{"compound": "WSTe", "system": "neutral S antisite on the Te site in a sheet, supercell size: 36 atoms", "method": "r2SCAN", "remark": "doubtful", "IP [eV]": 4.45}
{"compound": "HfSeTe", "space_group": "P3m1", "system": "neutral Te monovacancy, vs. pure elements, 27 atoms/cell", "method": "MACE-MPA-0 (machine-learned potential)", "remark": "doubtful: it includes the strain energy of another functional's geometry", "E_f [eV]": 1.80}
{"compound": "ilmenite zinc tin trioxide", "system": "(0001) slab, 9.4-Å-thick slab", "method": "PBEsol", "CBM depth below vacuum [eV]": 4.83}
{"compound": "BiSbTe₃", "system": "2D sheet", "method": "RPBE", "remark": "doubtful", "IP [eV]": 5.01}